First-principles data

In5P2As3 (R3m)
functional: PET-MAD-S 1.6 (machine-learned potential)
lowest ω<sub>opt</sub>(Γ) (< 0 if imaginary): 32.18 cm⁻¹

ordered ZnSe<sub>0.5</sub>Te<sub>0.5</sub> (P3m1)
functional: MACE-MPA-0 (machine-learned potential)
lowest ω<sub>opt</sub>(Γ) (< 0 if imaginary): 45.88 cm⁻¹

O7 Sc2 Si1 Ti1 (Cm)
functional: rigid-ion Morse (force field)
lowest ω<sub>opt</sub>(Γ) (< 0 if imaginary): 31.42 cm⁻¹

Al1 Ga1 N1 P1 (R3m)
functional: PET-MAD-S 1.6 (machine-learned potential)
lowest ω<sub>opt</sub>(Γ) (< 0 if imaginary): 120.9 cm⁻¹

Si2 Sr1 Zn2 (Imm2)
functional: PBE
lowest ω<sub>opt</sub>(Γ) (< 0 if imaginary): 54.70 cm⁻¹

Cl2 Ni3 P2 (C2/m)
functional: PBE
lowest ω<sub>opt</sub>(Γ) (< 0 if imaginary): -72.74 cm⁻¹

Cd1 Na2 Sn1 Te4 (I-42m)
functional: PBEsol
lowest ω<sub>opt</sub>(Γ) (< 0 if imaginary): 37.21 cm⁻¹

C1 Hf1 N2 Zr2 (P-3m1)
functional: PBEsol
lowest ω<sub>opt</sub>(Γ) (< 0 if imaginary): 114.8 cm⁻¹